Relaxed structures from a DFT study of a vacancy of B beside O on N's site in free-standing monolayer h-BN

They can include metastable forms and reference structures, such as a clean host or a free molecule. Learned potentials proposed many of the starting structures, and made any amorphous part.

A slab (B80N80O, charge -2), relaxed in HSE06:
161
Lattice="22.4557 0 0 -11.2278 19.4472 0 0 0 16" pbc="T T F"
N 9.938 18.662 7.286
B 8.811 19.374 7.564
N 20.004 1.434 7.69
B 9.99 17.349 7.701
N 17.484 1.438 7.794
B 16.246 2.149 7.846
B 18.765 2.135 7.765
N 18.726 3.598 7.825
N 7.481 18.719 7.805
B 6.265 19.433 7.838
N 14.979 1.439 7.894
B -1.214 2.156 7.851
B 13.735 2.155 7.928
N -1.246 3.62 7.903
N 13.727 3.599 7.925
N 16.226 3.599 7.856
B -2.487 4.321 7.871
B 14.982 4.314 7.897
B 17.483 4.31 7.853
N -2.494 5.772 7.906
N 14.974 5.76 7.913
N 17.471 5.761 7.885
B -3.738 6.482 7.904
B 13.727 6.48 7.944
B 16.225 6.478 7.908
N -3.742 7.927 7.928
N 16.22 7.922 7.928
B -4.989 8.644 7.935
B -2.494 8.645 7.949
B 14.972 8.645 7.948
B 8.735 15.144 7.945
N 6.229 16.559 7.932
N 8.723 16.554 7.879
B 4.998 17.284 7.936
B 7.499 17.286 7.866
N 4.99 18.724 7.904
B 3.755 19.442 7.917
N 9.978 1.439 8.031
N 12.478 1.439 7.966
O 0 1.566 8.002
B 11.228 2.156 7.998
N 11.228 3.599 7.997
B 0 4.325 7.998
B 9.976 4.317 8.029
B 12.479 4.317 7.962
N 0 5.776 7.996
N 9.979 5.76 8.022
N 12.477 5.76 7.965
B -1.246 6.485 7.953
B 1.246 6.485 8.036
B 8.729 6.48 8.041
B 11.228 6.481 7.993
N -1.247 7.93 7.964
N 1.247 7.93 8.021
N 8.731 7.922 8.027
N 11.228 7.922 7.991
N 13.724 7.922 7.955
B 0 8.646 7.992
B 2.494 8.645 8.034
B 4.989 8.644 8.048
B 7.483 8.645 8.034
B 9.98 8.647 8.005
B 12.476 8.647 7.976
N -4.988 10.084 7.951
N -2.494 10.086 7.961
N 0 10.087 7.991
N 2.494 10.086 8.021
N 4.988 10.084 8.031
N 7.484 10.083 8.019
N 9.98 10.084 7.998
N 12.476 10.084 7.984
N 14.972 10.083 7.963
B -6.237 10.807 7.963
B -3.742 10.806 7.96
B -1.247 10.806 7.978
B 1.248 10.806 8.005
B 3.742 10.806 8.022
B 6.237 10.807 8.02
B 8.733 10.813 8.003
B 11.228 10.816 7.992
B 13.722 10.814 7.98
N -6.233 12.242 7.977
N -3.739 12.243 7.971
N -1.246 12.245 7.983
N 1.246 12.245 8.001
N 3.739 12.243 8.012
N 6.234 12.242 8.008
N 8.731 12.245 7.99
N 11.228 12.246 7.993
N 13.724 12.245 7.996
B -7.486 12.973 7.994
B -4.99 12.967 7.98
B -2.495 12.966 7.981
B 0 12.966 7.992
B 2.495 12.966 8.004
B 4.99 12.967 8.005
B 7.486 12.973 7.993
B 9.983 12.988 7.978
B 12.473 12.988 8.011
N -7.477 14.4 8.014
N -4.983 14.401 7.998
N -2.492 14.404 7.992
N 0 14.404 7.994
N 2.492 14.403 7.997
N 4.983 14.401 7.992
N 7.477 14.399 7.978
N 9.98 14.409 7.952
N 12.475 14.409 8.04
B -8.734 15.144 8.05
B -6.24 15.129 8.025
B -3.744 15.126 8.004
B -1.248 15.126 7.996
B 1.248 15.126 7.993
B 3.744 15.126 7.987
B 6.24 15.129 7.969
B 11.228 15.18 7.997
N -3.738 16.563 8.026
N -1.246 16.565 8.004
N 1.246 16.565 7.989
N 3.738 16.563 7.969
N 11.228 16.588 7.998
B -2.498 17.285 8.024
B 0 17.286 7.997
B 2.499 17.285 7.972
N -2.495 18.726 8.042
N 0 18.726 7.998
N 2.495 18.726 7.955
B -1.251 19.444 8.024
B 1.251 19.444 7.973
N 7.477 1.439 8.104
B 1.214 2.156 8.149
B 8.721 2.155 8.068
N 1.246 3.62 8.095
N 6.23 3.599 8.138
N 8.729 3.599 8.068
B 2.488 4.321 8.124
B 4.973 4.31 8.14
B 7.474 4.314 8.095
N 2.494 5.772 8.085
N 4.985 5.76 8.104
N 7.482 5.76 8.074
B 3.739 6.482 8.084
B 6.231 6.478 8.079
N 3.742 7.927 8.057
N 6.236 7.922 8.055
N -8.723 16.554 8.12
N -6.228 16.559 8.066
B -7.499 17.286 8.134
B -4.998 17.284 8.062
N -4.989 18.723 8.095
B -3.755 19.441 8.081
N 4.972 1.438 8.204
B 3.691 2.135 8.233
B 6.21 2.149 8.151
N 3.73 3.598 8.171
N -7.48 18.719 8.196
B -6.265 19.432 8.162
N 2.452 1.434 8.31
B -9.989 17.348 8.298
B -8.81 19.374 8.437
N -9.937 18.662 8.714

A slab (B80N80O, charge +1, net moment 1 μB), relaxed in HSE06:
161
Lattice="22.4557 0 0 -11.2278 19.4472 0 0 0 16" pbc="T T F"
N -9.874 18.629 7.873
B 2.476 0.024 7.971
B 4.977 0.004 8.015
B 7.478 0.003 8.047
B 19.974 0.027 8.039
N 4.97 1.445 8.035
N 2.455 1.46 8.025
O 0 1.551 8.045
B 1.215 2.198 8.045
B 3.719 2.168 8.044
N -7.481 14.394 8.038
N 12.479 14.38 8.043
B -6.239 15.124 8.034
B 11.231 15.088 8.045
B 13.727 15.102 8.021
N -8.726 16.54 7.986
N 11.229 16.52 8.014
N -6.241 16.566 8.015
N -3.746 16.57 8.047
B 9.995 17.229 8.022
B 12.464 17.238 7.965
B -7.489 17.285 7.992
B -4.995 17.288 8.029
N 9.873 18.628 8.001
N -7.496 18.729 7.987
N -5 18.73 8.028
B 9.977 0.001 8.072
B 12.476 0.002 8.088
B 14.978 0.003 8.091
B 17.476 0.003 8.076
N 7.475 1.442 8.057
N 9.977 1.441 8.077
N 12.479 1.441 8.09
N 14.981 1.442 8.092
N 17.486 1.445 8.079
N 20.001 1.461 8.056
B -1.211 2.199 8.057
B 6.224 2.161 8.056
B 8.725 2.16 8.074
B 11.228 2.16 8.088
B 13.729 2.159 8.095
B 16.229 2.163 8.09
B 18.737 2.172 8.075
N -1.243 3.632 8.076
N 1.243 3.631 8.069
N 3.733 3.608 8.07
N 6.23 3.602 8.076
N 8.729 3.599 8.087
N 11.228 3.599 8.097
N 13.727 3.599 8.101
N 16.226 3.602 8.097
N 18.722 3.609 8.087
B -2.495 4.341 8.088
B 2.496 4.339 8.079
B 4.984 4.324 8.082
B 7.481 4.319 8.089
B 9.978 4.316 8.097
B 12.476 4.318 8.103
B 14.975 4.321 8.103
B 17.471 4.325 8.097
B 0.002 4.355 8.081
N -2.494 5.777 8.101
N 0 5.787 8.098
N 2.495 5.777 8.098
N 4.987 5.764 8.1
N 7.482 5.759 8.104
N 9.979 5.757 8.108
N 12.477 5.757 8.109
N 14.974 5.759 8.108
N 17.469 5.765 8.105
B -3.742 6.493 8.106
B -1.248 6.5 8.104
B 1.249 6.501 8.104
B 3.744 6.492 8.106
B 6.236 6.48 8.109
B 8.73 6.477 8.111
B 11.228 6.476 8.111
B 13.725 6.476 8.11
B 16.219 6.482 8.108
N -3.742 7.93 8.109
N -1.248 7.938 8.112
N 1.249 7.938 8.115
N 3.743 7.93 8.119
N 6.236 7.921 8.12
N 8.731 7.916 8.119
N 11.228 7.915 8.115
N 13.725 7.916 8.11
N 16.22 7.921 8.108
B -4.99 8.645 8.107
B 4.99 8.645 8.123
B 7.485 8.638 8.122
B 9.98 8.632 8.117
B 12.475 8.634 8.11
B 14.973 8.639 8.106
B -2.497 8.654 8.11
B 0.001 8.657 8.115
B 2.497 8.652 8.12
N -4.989 10.085 8.1
N -2.495 10.093 8.108
N 0.001 10.095 8.117
N 2.496 10.093 8.124
N 4.99 10.085 8.127
N 7.483 10.077 8.124
N 9.98 10.073 8.115
N 12.477 10.073 8.104
N 14.973 10.077 8.098
B -6.237 10.801 8.091
B -3.742 10.81 8.098
B -1.247 10.812 8.109
B 1.248 10.813 8.12
B 3.744 10.809 8.126
B 6.237 10.799 8.125
B 8.73 10.792 8.117
B 11.229 10.79 8.104
B 13.725 10.791 8.093
N -6.235 12.24 8.075
N -3.742 12.249 8.087
N 3.743 12.249 8.123
N 6.236 12.24 8.121
N 8.73 12.231 8.109
N 11.228 12.228 8.09
N 13.726 12.231 8.075
N -1.247 12.253 8.102
N 1.249 12.253 8.116
B 9.98 12.942 8.091
B 12.477 12.944 8.069
B -7.482 12.955 8.063
B -4.99 12.965 8.072
B -2.496 12.971 8.088
B 0.001 12.973 8.105
B 2.497 12.97 8.117
B 4.99 12.965 8.119
B 7.484 12.954 8.11
N -4.99 14.407 8.053
N -2.496 14.411 8.076
N 0.001 14.413 8.097
N 2.497 14.411 8.11
N 4.992 14.407 8.111
N 7.482 14.393 8.098
N 9.978 14.381 8.073
B -3.743 15.13 8.058
B -1.248 15.131 8.082
B 1.247 15.132 8.1
B 3.745 15.13 8.107
B 6.24 15.121 8.099
B 8.729 15.102 8.075
N 8.726 16.541 8.055
N -1.248 16.572 8.075
N 1.25 16.572 8.093
N 3.747 16.571 8.099
N 6.243 16.566 8.088
B -2.499 17.291 8.059
B 0.001 17.291 8.083
B 2.498 17.289 8.095
B 4.994 17.29 8.092
B 7.492 17.284 8.067
N -2.5 18.73 8.058
N 0 18.73 8.081
N 2.5 18.73 8.092
N 5 18.73 8.087
N 7.496 18.729 8.061

A slab (B80N80O, net moment 2 μB), relaxed in HSE06:
161
Lattice="22.4557 0 0 -11.2278 19.4472 0 0 0 16" pbc="T T F"
N 9.84 18.633 7.622
B 19.958 0.019 7.831
B 17.465 0.005 7.922
N 17.48 1.446 7.949
N 19.995 1.454 7.937
N 4.989 14.407 7.948
N 7.481 14.399 7.933
B 6.236 15.125 7.93
B 8.73 15.112 7.923
N 8.723 16.548 7.882
N 6.236 16.566 7.913
B 4.99 17.289 7.933
B 7.484 17.285 7.882
B 9.988 17.254 7.857
N 4.991 18.73 7.939
N 7.478 18.73 7.876
B 7.484 0.003 8.039
B 9.98 0.003 8.012
B 12.476 0.003 7.988
B 14.972 0.003 7.962
N 7.479 1.444 8.028
N 9.979 1.443 8.008
N 12.477 1.443 7.991
N 14.977 1.444 7.972
O 0 1.534 7.999
B -1.216 2.185 7.976
B 1.216 2.185 8.025
B 3.723 2.165 8.037
B 6.228 2.164 8.029
B 8.729 2.162 8.013
B 11.228 2.162 7.999
B 13.727 2.162 7.986
B 16.228 2.164 7.971
B 18.733 2.165 7.964
N -1.243 3.621 7.996
N 1.244 3.621 8.008
N 3.735 3.606 8.008
N 6.233 3.604 8.01
N 8.73 3.603 8.005
N 11.228 3.602 7.999
N 13.726 3.603 7.994
N 16.223 3.604 7.991
N 18.721 3.606 7.995
B -2.494 4.334 8
B 0 4.345 8.003
B 2.495 4.334 8.005
B 4.986 4.324 8.004
B 7.482 4.322 8.003
B 9.979 4.321 8.001
B 12.477 4.321 7.999
B 14.974 4.322 7.998
B 17.47 4.324 8
N -2.494 5.772 8.01
N 0 5.779 8.005
N 2.494 5.772 7.999
N 4.988 5.765 7.994
N 7.483 5.762 7.994
N 9.98 5.761 7.998
N 12.476 5.761 8.003
N 14.973 5.762 8.009
N 17.468 5.765 8.012
B -3.743 6.489 8.015
B -1.249 6.495 8.009
B 1.249 6.495 8.002
B 3.743 6.489 7.994
B 6.236 6.483 7.991
B 8.732 6.481 7.993
B 11.228 6.481 8.001
B 13.724 6.481 8.009
B 16.22 6.483 8.015
N -3.742 7.928 8.022
N -1.248 7.933 8.013
N 1.248 7.933 8.001
N 3.742 7.928 7.989
N 6.237 7.924 7.985
N 8.732 7.921 7.989
N 11.228 7.921 8.002
N 13.724 7.921 8.016
N 16.219 7.923 8.023
B -4.99 8.646 8.027
B 4.99 8.646 7.984
B 7.485 8.642 7.983
B 9.98 8.64 7.993
B 12.476 8.64 8.011
B 14.971 8.642 8.024
B -2.496 8.651 8.02
B 0 8.652 8.007
B 2.496 8.651 7.993
N -4.989 10.086 8.034
N -2.495 10.09 8.024
N 0 10.091 8.008
N 2.495 10.09 7.99
N 4.989 10.086 7.977
N 7.484 10.082 7.975
N 9.98 10.08 7.989
N 12.476 10.08 8.016
N 14.972 10.082 8.032
B -6.237 10.803 8.039
B -3.743 10.808 8.033
B -1.248 10.811 8.017
B 1.248 10.811 7.998
B 3.743 10.808 7.98
B 6.237 10.803 7.971
B 8.732 10.8 7.976
B 11.228 10.799 8.002
B 13.724 10.8 8.03
N -6.235 12.243 8.049
N -3.742 12.248 8.039
N 3.742 12.248 7.973
N 6.236 12.243 7.96
N 8.732 12.24 7.964
N 11.228 12.238 8.002
N 13.725 12.24 8.042
N -1.247 12.25 8.019
N 1.248 12.25 7.995
B -4.989 12.966 8.05
B -2.495 12.969 8.031
B 0 12.97 8.006
B 2.495 12.969 7.981
B 4.99 12.966 7.959
B 7.484 12.96 7.952
B 9.98 12.957 7.973
B 12.476 12.957 8.031
N -2.494 14.409 8.034
N 0 14.41 8.005
N 2.495 14.409 7.975
N 9.98 14.396 7.954
N 12.476 14.396 8.049
B -3.742 15.129 8.05
B -1.247 15.13 8.02
B 1.248 15.13 7.989
B 3.743 15.129 7.957
B 11.228 15.113 8.001
N -1.247 16.57 8.018
N 1.248 16.57 7.987
N 3.743 16.569 7.953
N 11.228 16.551 8
B -2.495 17.29 8.033
B 0 17.29 8.002
B 2.496 17.29 7.971
N -2.496 18.731 8.028
N 0 18.731 8.001
N 2.496 18.731 7.973
B 4.991 0.005 8.079
N 4.976 1.446 8.051
N 2.461 1.454 8.062
B -7.483 12.96 8.054
N -7.481 14.399 8.072
N -4.988 14.407 8.06
B -6.236 15.125 8.075
B 13.727 15.112 8.08
N -8.722 16.548 8.12
N -6.235 16.566 8.09
N -3.742 16.569 8.052
B -7.483 17.285 8.12
B -4.99 17.289 8.069
B 12.468 17.254 8.143
N -7.478 18.73 8.124
N -4.99 18.73 8.062
B 2.498 0.019 8.169
N -9.839 18.633 8.378

A slab (B80N80O, charge -1, net moment 1 μB), relaxed in HSE06:
161
Lattice="22.4557 0 0 -11.2278 19.4472 0 0 0 16" pbc="T T F"
N 4.989 10.086 7.942
N 7.483 10.075 7.949
B 3.744 10.811 7.946
B 6.238 10.803 7.937
N 3.742 12.249 7.935
N 6.235 12.239 7.925
B 2.497 12.972 7.95
B 4.993 12.968 7.924
B 7.486 12.959 7.933
N 2.496 14.411 7.946
N 4.991 14.405 7.918
N 7.482 14.391 7.928
B 3.748 15.13 7.93
B 6.245 15.126 7.92
N 3.748 16.568 7.932
N 6.245 16.563 7.922
B 5.006 17.287 7.928
B 7.509 17.285 7.938
N 5.009 18.727 7.938
N 7.516 18.726 7.947
B 6.278 19.44 7.947
N 4.961 1.44 8.04
N 7.47 1.438 8.033
N 9.975 1.438 8.011
N 12.48 1.438 7.984
N 14.986 1.438 7.964
N 17.495 1.44 7.961
N 2.444 1.452 8.029
N 20.012 1.452 7.977
O 0 1.597 8
B -1.215 2.202 7.992
B 1.215 2.202 8.013
B 3.697 2.153 8.029
B 6.21 2.153 8.031
B 8.72 2.153 8.018
B 11.228 2.154 7.998
B 13.736 2.153 7.979
B 16.246 2.153 7.97
B 18.758 2.153 7.975
N -1.247 3.647 7.999
N 1.247 3.647 8.009
N 3.729 3.607 8.016
N 6.226 3.598 8.015
N 8.726 3.595 8.009
N 11.228 3.595 7.999
N 13.73 3.595 7.99
N 16.23 3.598 7.986
N 18.727 3.606 7.989
B -2.493 4.343 7.999
B 2.493 4.343 8.008
B 4.977 4.318 8.008
B 7.475 4.313 8.005
B 9.977 4.312 8.001
B 12.479 4.312 7.997
B 14.981 4.313 7.995
B 17.479 4.318 7.995
B 0 4.357 8.004
N -2.496 5.785 8.008
N 0 5.796 8.003
N 2.496 5.785 7.997
N 4.985 5.764 7.991
N 7.48 5.756 7.99
N 9.978 5.753 7.996
N 12.477 5.753 8.005
N 14.975 5.756 8.011
N 17.471 5.764 8.013
B -3.742 6.493 8.018
B -1.249 6.504 8.008
B 1.249 6.504 7.997
B 3.743 6.493 7.986
B 6.233 6.478 7.982
B 8.729 6.474 7.988
B 11.228 6.472 8.001
B 13.727 6.473 8.014
B 16.223 6.478 8.021
N -3.743 7.934 8.032
N -1.248 7.944 8.013
N 1.248 7.944 7.99
N 3.743 7.934 7.971
N 6.235 7.92 7.965
N 8.731 7.913 7.977
N 11.228 7.912 8.002
N 13.725 7.913 8.026
N 16.221 7.92 8.038
B -4.99 8.647 8.044
B 4.991 8.647 7.958
B 7.484 8.637 7.963
B 9.979 8.633 7.986
B 12.476 8.633 8.018
B 14.972 8.637 8.041
B -2.497 8.656 8.027
B 0 8.659 8.001
B 2.497 8.656 7.974
N -2.495 10.095 8.036
N 0 10.098 7.999
N 2.495 10.095 7.963
N 9.979 10.07 7.982
N 12.477 10.07 8.025
B -1.248 10.815 8.019
B 1.248 10.815 7.978
B 8.732 10.795 7.96
B 11.228 10.793 8.004
B 13.724 10.795 8.046
N 8.729 12.229 7.952
N 11.228 12.225 8.005
N -1.247 12.254 8.021
N 1.248 12.254 7.973
B -2.497 12.972 8.044
B 0 12.974 7.996
B 9.979 12.952 7.977
B 12.476 12.952 8.034
N -2.496 14.411 8.047
N 0 14.412 7.995
N 9.976 14.377 7.976
N 12.479 14.377 8.037
B -1.249 15.131 8.021
B 1.25 15.131 7.97
B 8.736 15.115 7.95
B 11.228 15.106 8.008
N 8.732 16.539 7.951
N 11.228 16.515 8.009
N -1.249 16.57 8.02
N 1.25 16.57 7.97
B -2.503 17.288 8.041
B 0 17.289 7.995
B 2.503 17.288 7.952
B 10.001 17.278 7.981
B 12.455 17.278 8.035
N -9.986 18.662 8.03
N -2.504 18.728 8.036
N 0 18.728 7.996
N 2.504 18.728 7.958
N 9.986 18.662 7.986
B -8.826 19.428 8.039
B -3.763 19.443 8.045
B -1.254 19.445 8.014
B 1.254 19.445 7.979
B 3.763 19.443 7.952
B 8.826 19.428 7.97
N -4.989 10.086 8.059
N 14.973 10.075 8.055
B -6.238 10.802 8.065
B -3.744 10.811 8.053
N -6.235 12.239 8.077
N -3.742 12.249 8.062
N 13.727 12.229 8.056
B -4.992 12.968 8.075
B 14.97 12.959 8.073
N -7.482 14.391 8.079
N -4.99 14.405 8.08
B -6.245 15.126 8.082
B -3.748 15.13 8.065
B 13.72 15.115 8.061
N -8.732 16.539 8.061
N -6.244 16.563 8.08
N -3.748 16.568 8.063
B -7.509 17.285 8.068
B -5.006 17.287 8.07
N -7.515 18.726 8.058
N -5.008 18.727 8.061
B -6.278 19.44 8.054

A slab (B80N80O, charge -1, net moment 1 μB), relaxed in HSE06:
161
Lattice="22.4557 0 0 -11.2278 19.4472 0 0 0 16" pbc="T T F"
B -6.238 10.803 7.948
N -6.235 12.239 7.943
N -3.742 12.249 7.95
B -4.992 12.968 7.946
B 14.97 12.959 7.948
N -7.481 14.392 7.95
N -4.99 14.406 7.949
N 4.961 1.441 8.003
N 7.47 1.439 7.999
N 9.975 1.438 8.005
N 12.48 1.438 8.016
N 14.986 1.439 8.026
N 17.494 1.441 8.034
N 2.444 1.452 8.022
N 20.012 1.453 8.038
B -1.215 2.203 8.04
B 1.215 2.202 8.035
B 3.698 2.153 8.014
B 6.21 2.153 8.003
B 8.72 2.154 8.003
B 11.228 2.154 8.01
B 13.736 2.154 8.018
B 16.246 2.153 8.026
B 18.758 2.153 8.031
N -1.247 3.647 8.023
N 1.247 3.647 8.023
N 3.729 3.607 8.016
N 6.226 3.598 8.008
N 8.726 3.596 8.006
N 11.228 3.595 8.007
N 13.73 3.596 8.01
N 16.23 3.598 8.014
N 18.727 3.607 8.02
B -2.493 4.343 8.013
B 2.494 4.343 8.016
B 4.977 4.318 8.012
B 7.475 4.314 8.008
B 9.977 4.313 8.005
B 12.479 4.313 8.004
B 14.981 4.314 8.005
B 17.479 4.318 8.009
B 0 4.358 8.018
N -2.496 5.786 7.998
N 0 5.797 8.005
N 2.496 5.785 8.01
N 4.985 5.764 8.011
N 7.481 5.756 8.008
N 9.978 5.754 8.002
N 12.477 5.754 7.995
N 14.975 5.756 7.991
N 17.471 5.764 7.992
B -3.742 6.493 7.987
B -1.249 6.504 7.995
B 1.249 6.504 8.004
B 3.743 6.493 8.01
B 6.233 6.479 8.01
B 8.729 6.474 8.004
B 11.228 6.473 7.995
B 13.727 6.474 7.987
B 16.223 6.479 7.983
N -3.743 7.934 7.971
N -1.248 7.944 7.982
N 1.248 7.944 7.997
N 3.743 7.934 8.008
N 6.235 7.92 8.01
N 8.731 7.914 8.003
N 11.228 7.912 7.988
N 13.725 7.914 7.974
N 16.221 7.92 7.968
B -4.99 8.647 7.962
B 4.991 8.647 8.01
B 7.484 8.638 8.008
B 9.979 8.634 7.994
B 12.476 8.634 7.977
B 14.972 8.638 7.965
B -2.496 8.656 7.971
B 0 8.66 7.986
B 2.497 8.656 8.002
N -4.989 10.086 7.951
N -2.495 10.095 7.962
N 0 10.099 7.981
N 2.495 10.095 8.001
N 4.989 10.086 8.013
N 7.483 10.076 8.009
N 9.979 10.071 7.992
N 12.477 10.071 7.969
N 14.973 10.076 7.954
B -3.744 10.811 7.953
B -1.248 10.816 7.97
B 1.248 10.816 7.992
B 3.744 10.811 8.01
B 6.238 10.803 8.014
B 8.732 10.795 8.002
B 11.228 10.793 7.979
B 13.724 10.795 7.958
N 3.742 12.25 8.014
N 6.235 12.239 8.019
N 8.729 12.229 8.005
N 11.228 12.226 7.978
N 13.727 12.229 7.954
N -1.247 12.254 7.969
N 1.248 12.254 7.994
B -2.497 12.973 7.96
B 0 12.974 7.984
B 2.497 12.973 8.008
B 4.993 12.968 8.021
B 7.485 12.959 8.016
B 9.979 12.952 7.993
B 12.476 12.952 7.966
N -2.496 14.411 7.964
N 0 14.413 7.988
N 2.496 14.411 8.013
N 4.991 14.405 8.028
N 7.481 14.392 8.023
N 9.976 14.378 7.998
N 12.479 14.378 7.968
B -6.244 15.127 7.952
B -3.748 15.13 7.959
B -1.249 15.132 7.979
B 1.25 15.132 8.004
B 3.748 15.13 8.024
B 6.245 15.127 8.03
B 8.735 15.115 8.015
B 11.228 15.106 7.986
B 13.72 15.115 7.962
N -8.731 16.539 7.971
N 8.732 16.539 8.022
N 11.228 16.515 7.993
N -6.244 16.564 7.962
N -3.748 16.569 7.968
N -1.249 16.571 7.986
N 1.25 16.571 8.01
N 3.748 16.569 8.03
N 6.244 16.563 8.036
B -7.509 17.285 7.973
B -5.006 17.287 7.97
B -2.503 17.288 7.981
B 0 17.289 8.001
B 2.503 17.288 8.022
B 5.006 17.287 8.036
B 7.509 17.285 8.033
B 10 17.279 8.012
B 12.456 17.278 7.988
N -9.985 18.663 8.002
N -7.515 18.726 7.988
N -5.008 18.727 7.982
N -2.504 18.728 7.99
N 0 18.729 8.007
N 2.504 18.728 8.025
N 5.008 18.727 8.037
N 7.515 18.726 8.038
N 9.985 18.663 8.019
B -8.825 19.428 8.005
B -6.277 19.44 7.991
B -3.763 19.444 7.99
B -1.254 19.445 8.001
B 1.254 19.445 8.016
B 3.763 19.444 8.03
B 6.277 19.44 8.038
B 8.825 19.428 8.033
O 0 1.597 8.057

A slab (B80N80O, charge -2), relaxed in HSE06:
161
Lattice="22.4557 0 0 -11.2278 19.4472 0 0 0 16" pbc="T T F"
N 9.936 18.665 7.294
B 8.81 19.376 7.577
N 20.004 1.435 7.706
B 9.988 17.35 7.704
N 17.484 1.44 7.801
B 18.765 2.137 7.774
B 16.246 2.151 7.843
N 16.226 3.6 7.846
N 18.726 3.6 7.826
B 17.483 4.312 7.844
N 7.48 18.721 7.82
B 6.265 19.434 7.848
N 14.979 1.44 7.888
B -1.214 2.157 7.868
B 13.735 2.156 7.917
N -1.246 3.621 7.915
N 13.727 3.601 7.913
B -2.487 4.323 7.873
B 14.982 4.316 7.882
N -2.493 5.773 7.899
N 14.974 5.762 7.89
N 17.471 5.762 7.865
B -3.738 6.484 7.883
B 13.727 6.482 7.922
B 16.225 6.48 7.879
N -3.741 7.928 7.894
N 13.724 7.923 7.926
N 16.22 7.924 7.888
B -4.988 8.646 7.89
B -2.494 8.647 7.919
B 14.972 8.647 7.907
N -4.988 10.086 7.895
N -2.493 10.088 7.919
N 14.972 10.085 7.912
B -6.237 10.809 7.904
B -3.742 10.808 7.905
B -1.247 10.808 7.943
B 13.722 10.815 7.937
N -6.233 12.244 7.911
N -3.739 12.245 7.909
N -1.246 12.247 7.94
N 13.725 12.247 7.948
B -7.485 12.975 7.936
B -4.99 12.969 7.914
B -2.495 12.968 7.925
N -4.983 14.403 7.931
N -2.491 14.406 7.934
N 9.98 14.411 7.948
B -3.744 15.128 7.943
N 6.229 16.561 7.943
N 8.723 16.556 7.888
B 4.998 17.286 7.941
B 7.499 17.288 7.879
N 2.495 18.727 7.944
N 4.99 18.725 7.909
B 3.755 19.443 7.913
B 9.977 -0.001 7.999
B 12.479 -0.001 7.956
N 9.978 1.441 8.016
N 12.478 1.441 7.953
O -0.001 1.567 8.02
B 11.228 2.158 7.986
N 11.228 3.601 7.99
B 0 4.326 8.012
B 9.977 4.319 8.03
B 12.479 4.319 7.951
N 0 5.777 8.006
N 9.979 5.762 8.028
N 12.477 5.762 7.952
B -1.246 6.487 7.95
B 11.228 6.483 7.988
N -1.247 7.932 7.95
N 1.247 7.932 8.033
N 8.732 7.923 8.044
N 11.228 7.924 7.984
B 0 8.647 7.986
B 9.98 8.649 8.009
B 12.476 8.649 7.955
N 0 10.089 7.975
N 2.494 10.088 8.032
N 7.484 10.085 8.041
N 9.98 10.086 7.999
N 12.476 10.086 7.956
B 1.248 10.808 7.998
B 3.742 10.807 8.038
B 6.237 10.809 8.043
B 8.733 10.815 8.013
B 11.228 10.818 7.976
N 1.246 12.247 7.986
N 3.739 12.245 8.021
N 6.233 12.244 8.027
N 8.731 12.247 7.998
N 11.228 12.248 7.975
B 0 12.968 7.961
B 2.495 12.968 7.999
B 4.99 12.969 8.018
B 7.486 12.974 8.007
B 9.983 12.989 7.973
B 12.473 12.989 7.977
N -7.477 14.402 7.955
N 0 14.406 7.958
N 2.492 14.405 7.987
N 4.983 14.403 8.001
N 7.477 14.401 7.99
N 12.476 14.41 8.007
B -8.734 15.146 8.005
B -6.24 15.131 7.962
B -1.248 15.128 7.95
B 1.248 15.128 7.97
B 3.744 15.128 7.986
B 6.24 15.13 7.981
B 8.735 15.146 7.951
B 11.228 15.181 7.982
N -6.228 16.561 8.01
N -3.738 16.565 7.971
N -1.246 16.567 7.962
N 1.246 16.567 7.965
N 3.738 16.565 7.967
N 11.228 16.588 7.989
B -4.998 17.286 8.011
B -2.499 17.287 7.979
B 0 17.287 7.966
B 2.498 17.287 7.959
N -2.495 18.727 8.009
N 0 18.728 7.973
N 7.477 1.44 8.092
B 6.21 2.15 8.15
B 8.721 2.156 8.061
N 1.246 3.621 8.112
N 8.729 3.601 8.072
B 2.487 4.322 8.144
B 7.474 4.316 8.109
N 2.493 5.773 8.109
N 4.985 5.762 8.133
N 7.482 5.761 8.097
B 1.246 6.487 8.052
B 3.738 6.484 8.112
B 6.231 6.48 8.107
B 8.729 6.482 8.057
N 3.741 7.928 8.085
N 6.236 7.924 8.086
B 2.494 8.647 8.052
B 4.989 8.646 8.078
B 7.483 8.647 8.058
N 4.988 10.086 8.056
N -8.722 16.555 8.081
B -7.498 17.288 8.09
N -4.989 18.725 8.059
B -6.265 19.434 8.136
B -3.755 19.443 8.053
N 4.972 1.439 8.197
B 3.691 2.136 8.238
B 1.215 2.156 8.162
N 3.73 3.6 8.188
N 6.23 3.6 8.152
B 4.973 4.311 8.16
N -7.48 18.72 8.166
N 2.453 1.433 8.312
B -9.987 17.347 8.279
B -8.808 19.372 8.425
N -9.932 18.657 8.706
